Within vdW-DF-C09, rhombohedral VMn3Te8 (#166) (remark: doubtful: it includes the strain energy of another functional's geometry) is found to have a ΔH_f of -0.15 eV per atom.
cubic LaAg5 (#216) was studied in BEEF-vdW, where its ΔH_f equals -0.19 eV per atom.